At the r2SCAN level, a (20-1)-oriented surface of Pt<sub>5</sub>Si<sub>2</sub> (space group C2/c, no. 15) shows a surface energy of 1.57 J/m2.
At the golden rule with model ε(q) on k·p from HSE with spin-orbit coupling, exact exchange interpolated by composition level, GaIn<sub>3</sub>Sb<sub>4</sub> strained by −1.4% shows a log10 of the direct electron Auger coefficient Cn of -26.59 cm⁶/s and a log10 of the direct hole Auger coefficient Cp of -26.26 cm⁶/s.
According to r2SCAN, TbRhPb (space group P-62m, no. 189) has a density of 11.89 g/cm³, an energy above competing phases of -72 meV/atom and a states at Fermi level of 0.55 per eV per atom.
At the r2SCAN+rVV10 level, calcium selenite (space group R-3, no. 148) shows a volume of 15.3 Å³/atom.
At the optB86b-vdW level, BaZn (space group R-3m) shows a volume of 37.5 Å³/atom.
According to r2SCAN, CoAl3O6 (space group Pc) has a bulk modulus of 260 GPa.
According to PBEsol, InP on InAs at −0.65% strain, cation first has a size of the barrier's strain of 2.88 %.
At the PBE level, Ba7Ag4Ge6 (space group Cmmm) shows a density of 5.68 g/cm³, an energy above competing phases of 14 meV/atom, a cohesive energy of 3.18 eV/atom and a states at Fermi level of 0.36 per eV per atom.
According to r2SCAN, SnWO4 (space group P213) has a hole self-trapping energy of 0.94 eV and a depth of the self-trapped hole's level of 2.54 eV.
At the VASP (PBEsol) level, cubic (3C) SiC with aluminum doping of 10^20.2 cm⁻³, grown at 1600 °C and anion share 1 shows a log10 of the holes per cm³ of 20.20, a log10 of the compensating charge per cm³ of 16.26 and a supersaturation of 0.0731 eV.
According to r2SCAN, a (100)-oriented surface of CaRh<sub>2</sub>B<sub>2</sub> (space group Fddd, no. 70) has a work function of 3.86 eV.
At the PBEsol level, F/diamond(111) at a strain of +1% shows a grafting energy of 1.24 eV per site.